DFT results

La<sub>2</sub>Ni<sub>2</sub>O<sub>5</sub> (P4<sub>2</sub>/m, tetragonal) (at 300 K) was studied in r2SCAN+U, where its single-grain lattice thermal conductivity κ<sub>l</sub> (a axis, 100 nm grain) equals 4.7 W/mK, its lattice contribution to the thermal conductivity along b within one grain of size 100 nm equals 4.7 W/mK and its intragrain lattice thermal conductivity along c for a grain size of 100 nm equals 8.2 W/mK. Within r²SCAN, MgGeP2 (I-42d) (at 300 K) is found to have a κ<sub>ph</sub> ∥ a of 22 W/mK, a lattice thermal conductivity along the b axis of 22 W/mK and a LTC along the c-axis of 26 W/mK. LaNiBi (F-43m, cubic) was studied in r²SCAN, where its C<sub>11</sub> equals 173 GPa, its C<sub>12</sub> equals 28.6 GPa and its C<sub>44</sub> equals 26.6 GPa. Rb<sub>2</sub>TeSe<sub>4</sub> (C2/m, monoclinic) (at 300 K) was studied in r2SCAN+rVV10, where its 3rd-order/2nd-order force ratio in percent for thermal displacements with classical statistics equals 24, its percentage share of four-phonon interactions in the scattering of heat-conducting phonons equals 11 and its 100 × κ<sub>C</sub>/(κ<sub>P</sub> + κ<sub>C</sub>) equals 12. Within r²SCAN, TiRuIrAl (F-43m, cubic) (remark: without LO-TO splitting) is found to have a highest Γ-point phonon frequency of 329 cm^-1. Within r2SCAN+rVV10 and r2SCAN, orthorhombic antiperovskite Ba<sub>3</sub>GeO is found to have a directionally averaged high-frequency permittivity of 14.06. Within r2SCAN+rVV10, ordered Hg<sub>0.2</sub>Cd<sub>0.8</sub>Te (R3m, rhombohedral) (at 300 K) is found to have a median free path of the heat carriers of 22 nm, a thermal-conductivity-weighted median phonon group velocity of 1.4 km/s and a median relaxation time of heat-carrying phonons of 15 ps. Sr<sub>3</sub>SnSe<sub>4</sub> (Pmm2, orthorhombic) was studied in r2SCAN with spin–orbit coupling (remark: The undoped crystal's own electrons and holes change the coefficient by 10 μV/K or more up to 10¹⁸ per cm³ at 900 K, and the second set's often at heavier doping and lower temperature too. Those values hang on the gap, and on giving electrons and holes the same relaxation time. r2SCAN usually makes a gap too narrow. HSE06 gives these bands a gap of 0.98 eV), where its intrinsic electron or hole concentration at 600 K equals 9e+15 per cm³ and its intrinsic electron or hole concentration at 900 K equals 2.3e+17 per cm³. Within r2SCAN+U, Ca<sub>2</sub>NiMnO<sub>6</sub> (P312, trigonal) (at 300 K) is found to have a phononic part of the thermal conductivity of 17 W/mK, a monoisotopic lattice thermal conductivity of 17 W/mK, a κ<sub>lat</sub> (grain size 100 nm) of 11 W/mK, a thermal diffusivity α (lattice only) of 6.7 mm²/s, a ρc_v of 2.47 MJ/(m³ K) and a heat-capacity-weighted anharmonic phonon linewidth as a percentage of frequency of 1.3. Na2AlSi3O8(OH) (P-1) was studied in r²SCAN, where its r.m.s. amplitude of vibration of sodium parallel to the a axis at 298 K equals 0.138 angstrom, its rms vibrational amplitude of Na in the b direction at 298 K equals 0.130 angstrom, its root-mean-square displacement of sodium along the c axis at 298 K equals 0.120 angstrom, its r.m.s. amplitude of vibration of aluminum parallel to the a axis at 298 K equals 0.078 angstrom, its rms vibrational amplitude of Al in the b direction at 298 K equals 0.077 angstrom and its root-mean-square displacement of aluminum along the c axis at 298 K equals 0.082 angstrom. MgRuSbO<sub>6</sub> (P4<sub>2</sub>nm, tetragonal) (at 600 K) was studied in r²SCAN, where its median free path of the heat carriers equals 39 nm, its thermal-conductivity-weighted median phonon group velocity equals 3.9 km/s and its median relaxation time of heat-carrying phonons equals 9.4 ps. MgFeP<sub>2</sub>O<sub>7</sub> (P-1, triclinic) (at 600 K) was studied in r2SCAN+U, where its phonon frequency below which 50% of the heat is carried equals 72 cm^-1 and its phonon frequency below which 90% of the heat is carried equals 293 cm^-1.